First-principles data

HISS run on an interstitial H2 molecule in amorphous Ga-Zn oxide (Ga:Zn = 1:5), mean over sites beside voids, Fermi level at the conduction band minimum, against H2 gas (remark: a learned potential made the glass; not checked against measurements) finished: E_f(intact H2, q = 0) = 0.10 eV
HSE run on a Si vacancy near the interface of SiO2 on 4H-SiC(11-20), 0.7 Å into the 4H-SiC from interface 2, at a site bonded to 3 C + 1 O, Fermi level at the VBM of 4H-SiC, against Si (remark: one site in one model; the defect moves or rebonds away from this site; probably a metastable form; not checked against measurements) finished: formation energy of the defect with charge q = -1 = 6.76 eV
HISS run on interstitial N2 molecule in Ga2O3 (amorphous), void-adjacent site where it sits as molecular N2 in charge state 0, neither N bonded to a metal, E_F at the CBM, relative to N2 gas (remark: a learned potential made the glass; not checked against measurements; without dispersion; one site in one model) finished: formation energy at charge 0 = 1.15 eV
r²SCAN run on F on O's site in amorphous In-Ga oxide (In:Ga = 1:2), at an O site originally bonded to Ga at 1.78 Å, In at 2.05 Å, In at 2.12 Å, Fermi level at the conduction band minimum, against ½F2 and ½O2 (remark: a learned potential made the glass; not checked against measurements; one site in one model; in a larger cell the conduction band may take its electrons; includes a lasting rearrangement of the glass) finished: formation energy at charge -1 = 0.25 eV
RPBE//rev-vdW-DF2 run on CHCHCC adsorbed on Al/Ir-terminated IrAl(110) (remark: the same calculation in rev-vdW-DF2 missed its lab check) finished: reaction energy of formation from gaseous CH4 and gaseous H2 = 6.67 eV
rev-vdW-DF2 run on Co(0001) with adsorbed CHC(C)NH2 (remark: this method missed its lab check) finished: ΔE_f (vs. CH4(g), NH3(g), H2(g)) = 3.61 eV
RPBE//rev-vdW-DF2 run on acac adsorbed on Ir(211), acac: acetylacetonate (remark: the same calculation in rev-vdW-DF2 missed its lab check) finished: ΔE_f (vs. CH4(g), H2O(g), H2(g)) = 5.29 eV
DD-PBE0 run on O-site N dopant in amorphous InGaZnO (In/Ga/Zn = 2/1/2), on O site, pre-defect bond distances 1.90 Å to Ga and 2.05/2.05/2.05 Å to Zn, E_C − E_F = 0, w.r.t. ½N2 and ½O2 (remark: a learned potential made the glass; not checked against measurements, and a related check on crystals missed; one site in one model) finished: formation energy at charge +1 = 4.49 eV, formation energy at charge -1 = 3.61 eV
r²SCAN+rVV10//rev-vdW-DF2 run on Mo(CH3NCH2)(N(CH3)2)3 adsorbed on Mo(110) precovered with 24.0 B per nm², cell cross-section 1.75 nm^2 (remark: the same calculation in rev-vdW-DF2 missed its lab check on clean surfaces; the search may have missed a lower arrangement of the layer) finished: formation energy referenced to solid Mo and gas-phase CH4, NH3 and H2 = 5.59 eV, coverage-induced change in adsorption energy from the clean surface (positive if weaker) = 0.24 eV
r²SCAN run on an O vacancy near the interface of Hf0.5Zr0.5O2/SiO2 on Si(001), 0.4 Å into the amorphous SiO2 from interface 3, the second interface of SiO2 with Hf0.5Zr0.5O2, at a site bonded to 1 Hf + 1 Si + 1 Zr, Fermi level at the VBM of Si, against O2 molecules (remark: one site in one model; not checked against measurements) finished: formation energy of the defect with charge q = 0 = 5.70 eV
r²SCAN run on one N atom replacing one O atom in amorphous Ga-Zn oxide (Ga:Zn atomic ratio 5:1), O site, pre-defect bonds 1.81/1.84 Å to Ga and 2.08 Å to Zn, E_F = E_C, vs. ½N2 and ½O2 (remark: a learned potential made the glass; not checked against measurements, and a related check on crystals missed; one site in one model) finished: formation energy at charge +1 = 6.37 eV, formation energy at charge -1 = 3.55 eV
rev-vdW-DF2 run on Rh(211) with adsorbed RhO(CH2CHCH2) (remark: this method missed its lab check) finished: formation energy referenced to solid Rh and gas-phase CH4, H2O and H2 = 1.99 eV